triclinic C13H11NNiO6 (space group No. 2)
functional: r²SCAN+rVV10
CBM effective mass: 13.00 m_0

monoclinic C12H6N2O2S2 (space group No. 14)
functional: r²SCAN+rVV10
CBM effective mass: 2.90 m_0

TlGdTe2 (space group R-3m)
functional: r²SCAN+rVV10
CBM effective mass: 0.90 m_0

orthorhombic Ra2CrF6 (space group No. 64)
functional: r²SCAN+U
CBM effective mass: 8.60 m_0

NaLi3Th2Se6 (space group C2/m)
functional: DFT (r2SCAN)
CBM effective mass: 0.84 m_0

Cs2Rb2HgSb2 (space group R-3m)
functional: r²SCAN+rVV10
CBM effective mass: 0.29 m_0

K3OBr (space group Pm-3m)
functional: r²SCAN+rVV10
CBM effective mass: 0.40 m_0

monoclinic tetraphosphorus hexasulfide (space group No. 11)
functional: r²SCAN+rVV10
CBM effective mass: 1.00 m_0

trigonal Cs2GdTbTe4 (space group No. 164)
functional: r²SCAN+rVV10
CBM effective mass: 0.54 m_0

Zn7(SO4)2(OH)10 (space group P-1)
functional: DFT (r2SCAN)
CBM effective mass: 0.45 m_0

orthorhombic BaLaCuS3 (space group No. 62)
functional: DFT (r2SCAN)
CBM effective mass: 0.86 m_0

monoclinic Cs2MoO2S2 (space group No. 15)
functional: r²SCAN+rVV10
CBM effective mass: 1.70 m_0

Rb4RuH6 (space group R-3c)
functional: DFT (r2SCAN)
CBM effective mass: 0.56 m_0

monoclinic K3Na2TcO6 (space group No. 12)
functional: DFT (r2SCAN)
CBM effective mass: 1.80 m_0

C2H8N4O4Se (space group P-1)
functional: r²SCAN+rVV10
CBM effective mass: 3.40 m_0

monoclinic Bi2SeSI2 (space group No. 6)
functional: r²SCAN+rVV10
CBM effective mass: 0.31 m_0

trigonal Rb3Tl(SeO4)2 (space group No. 164)
functional: DFT (r2SCAN)
CBM effective mass: 0.58 m_0

rhombohedral AgNiF3 (space group No. 167)
functional: r²SCAN+U
CBM effective mass: 0.47 m_0

hexagonal Sm3MnGaS7 (space group No. 173)
functional: DFT (r2SCAN)
CBM effective mass: 2.50 m_0

monoclinic Sr2RhZrO6 (space group No. 12)
functional: hybrid DFT (HSE06)
CBM effective mass: 0.57 m_0

TlErCr2O8 (space group P-3m1)
functional: DFT (r2SCAN)
CBM effective mass: 2.10 m_0

tetragonal Fr4OsO4 (space group No. 87)
functional: r²SCAN+rVV10
CBM effective mass: 9.70 m_0

hexagonal AgAuCr2Se4 (space group No. 187)
functional: DFT (r2SCAN)
CBM effective mass: 0.75 m_0

Rb6SnCl8 (space group R-3)
functional: r²SCAN+rVV10
CBM effective mass: 2.70 m_0

monoclinic Pb2HgS2I2 (space group No. 12)
functional: r²SCAN+rVV10
CBM effective mass: 0.40 m_0

K2Cu(SO4)Cl2 (space group Pnma)
functional: DFT (r2SCAN)
CBM effective mass: 15.00 m_0

rhombohedral Rb6ZnCl8 (space group No. 148)
functional: r²SCAN+rVV10
CBM effective mass: 0.57 m_0

rhombohedral RbLi2SbI6 (space group No. 148)
functional: r²SCAN+rVV10
CBM effective mass: 3.60 m_0

tetragonal Ba2CuIrO6 (space group No. 87)
functional: DFT (r2SCAN)
CBM effective mass: 1.70 m_0

orthorhombic K2Be3SiAs4 (space group No. 21)
functional: DFT (r2SCAN)
CBM effective mass: 0.53 m_0

stannite Cu2BeSnS4
functional: DFT (r2SCAN)
CBM effective mass: 0.21 m_0

triclinic C5H7N3O4 (space group No. 2)
functional: r²SCAN+rVV10
CBM effective mass: 9.90 m_0